Calculated properties

## Na2SiO3 [Cmc21]
r2SCAN results
density: 2.65 g/cm³
energy above competing phases: -52 meV/atom
cohesive energy: 5.11 eV/atom
expt.: density = 2.61 g/cm³ (298 K)

## HfTe3 [C2/m, monoclinic]
r2SCAN results
share of sunlight that a flat surface absorbs: 50 %
plasmonic quality −ε1/ε2 at 633 nm: 0.00
reflectance at 633 nm: 43 %
transmittance of daylight through a film 10 nm thick: 30 %

## Zr3P2Te [P63/mmc, hexagonal]
r2SCAN results
share of sunlight that a flat surface absorbs: 37 %
plasmonic quality −ε1/ε2 at 633 nm: 0.89
reflectance at 633 nm: 67 %
contrast of the reflectance between polarisations at 633 nm: 4 points
ratio of the second-greatest to the greatest of the three principal plasma energies: 0.78

## TlBi2Te2 [R-3m]
r2SCAN+rVV10 results
net moment: 0.00 μB/atom